1. F5 Ge1 Li1 (C2/c): DFT-HSE06 theoretical Eg^dir 8.02 eV
2. In1 Nb2 O6 (C2/m): DFT-r2SCAN B0 84 GPa
3. Al7 Pd4 Y3 (C2/m), (10-1) slab: r²SCAN+rVV10 surface energy 1.61 J m-2
4. open-framework silicon (Si24), Te_Si defect: r²SCAN, against HSE06's band edges EC − ED 0.34 eV, depth of the deepest CTL from the closest band edge 0.34 eV
5. Ca1 Ni1 Sc1 (Cmcm): DFT-r2SCAN magnetic moment 0.00 Bohr magnetons per atom
6. ZnGa2GeN4 (Pmn21), (100) surface: DFT-r2SCAN surface energy 1.93 J m-2
7. In2SnTe (R3m), (11-26) surface: r²SCAN+rVV10 surface energy 0.44 J m-2
8. indium oxybromide (Pmmn): r²SCAN+rVV10 atomic volume 21.2 Å³/atom